We ran r2SCAN molecular dynamics on the recoil ejection of S from the surface of (110)-oriented copper with 16.7 × 10¹⁴ sulfur atoms/cm² added to its bare surface (T = 0 K, cell area A = 0.72 nm², outward recoil ⊥ surface, outermost S bound to 4 substrate Cu atoms) (remark: this method missed its lab check on differences between elements' cohesive energies; from the kinematics of one elastic head-on hit from behind, so not a sputtering threshold) and found that its minimum He ion energy needed to transfer the threshold recoil energy is 14.1 eV, its minimum Ne ion energy needed to transfer the threshold recoil energy is 5.89 eV, its minimum Ar ion energy needed to transfer the threshold recoil energy is 5.65 eV, its minimum Kr ion energy needed to transfer the threshold recoil energy is 6.98 eV, its minimum Xe ion energy needed to transfer the threshold recoil energy is 8.85 eV and its critical electron-beam energy for recoil ejection is 76.0 keV.
We ran r2SCAN molecular dynamics on the recoil ejection of O from the surface of (001)-oriented fluorinated monoclinic HfO2 with 7.6 bridging F per nm² (kicked atom O (2 O-Hf bonds to the surface, height 0.21 Å below the highest atom), launched at 50° to the outward surface normal, azimuth random among open directions, cell area 1.06 nm², 0 K) (remark: not checked against measurements; a weaker kick sends it skimming sideways, and might free it in the end; from the kinematics of one elastic head-on hit from behind, so not a sputtering threshold) and found that its minimum He ion energy needed to transfer the threshold recoil energy is 25.1 eV, its minimum Ne ion energy needed to transfer the threshold recoil energy is 16.3 eV, its minimum Ar ion energy needed to transfer the threshold recoil energy is 19.6 eV, its minimum Kr ion energy needed to transfer the threshold recoil energy is 29.8 eV, its minimum Xe ion energy needed to transfer the threshold recoil energy is 41.4 eV and its critical electron-beam energy for recoil ejection is 106 keV.